Simulation summary

the reactant complex of the gas-phase reaction MoO2Br2 + HOSiH2OSiH2OH → MoO2(OSiH2OSiH2OH)Br + HBr (singlet; path: proton relay through the neighboring OH; second reactant: a molecular model of a pair of neighbouring silanols; surface modeled: silica) was studied in ωB97X-D3(BJ), where its H-Br internuclear distance for the bond formed in going from reactants to products equals 2.59 angstrom, its Mayer bond index of the H-Br bond that the reaction creates equals 0.03, its H-O internuclear distance for the bond formed in going from reactants to products equals 3.32 angstrom and its Mayer bond index of the H-O bond that the reaction creates equals 0.00.